Computed values

Ge$_{4}$P$_{5}$N$_{3}$ (R3)
functional: DFT (r2SCAN)
ρ$_{calc}$: 4.804 g/cm³
average nearest-neighbor distance: 1.935 Å
lattice parameter a: 7.854 Å
cell length c: 9.461 Å

Sr$_{2}$Y$_{2}$O$_{5}$ (C2/m)
functional: DFT (r2SCAN)
ρ$_{calc}$: 4.967 g/cm³
average nearest-neighbor distance: 2.298 Å
lattice parameter b: 4.197 Å
cell length c: 6.972 Å
angle between the a and c axes of the conventional cell: 125.1 degrees
average distance d$_{avg}$ from Sr to the 7 nearest atoms: 2.631 Å

SmMoO4 (I41/amd)
functional: DFT (PBEsol)
ρ$_{calc}$: 5.548 g/cm³
average nearest-neighbor distance: 1.893 Å
lattice parameter a: 7.490 Å
cell length c: 6.622 Å
average distance d$_{avg}$ from Mo to the 4 nearest atoms: 1.789 Å

HfAu$_{5}$Ag$_{2}$ (Fmmm)
functional: DFT (PBEsol)
ρ$_{calc}$: 16.61 g/cm³
average nearest-neighbor distance: 2.858 Å
average distance d$_{avg}$ from Hf to the 12 nearest atoms: 2.895 Å